{"compound": "Eu2Y6Ir5C12", "space_group": "C2/m", "method": "PBE+U", "magnetization M [μB/atom]": 0.56}